Simulation summary

According to harmonic transition-state theory on r2SCAN+rVV10//rev-vdW-DF2, the dissociation of adsorbed BF$_3$ into adsorbed BF$_2$ and F on Mo(111) (remark: the same calculation in rev-vdW-DF2 missed its lab check on barriers) has a base-10 logarithm of the forward reaction rate constant in s⁻¹ at 200 °C of 9.3, a base-10 logarithm of the forward reaction rate constant in s⁻¹ at 300 °C of 10.0, a base-10 logarithm of the forward reaction rate constant in s⁻¹ at 400 °C of 10.5, a common logarithm of the rate constant of the back reaction in s⁻¹ per site, at 300 °C and unit coverages of 10.9 and a log₁₀ of the surface reaction probability per collision from the gas phase at 300 °C of 0.0.
At the harmonic transition-state theory on rev-vdW-DF2 level, the CH$_3$C(C)C(CC)CHCHCC* fragmentation step giving CCCHCHCCC* + CH$_3$CC* on an Ru(0001) slab (remark: this method missed its lab check on barriers) shows a base-10 logarithm of the forward reaction rate constant in s⁻¹ at 200 °C of 2.4, a base-10 logarithm of the forward reaction rate constant in s⁻¹ at 300 °C of 4.4, a base-10 logarithm of the forward reaction rate constant in s⁻¹ at 400 °C of 5.8 and a common logarithm of the rate constant of the back reaction in s⁻¹ per site, at 300 °C and unit coverages of 2.8.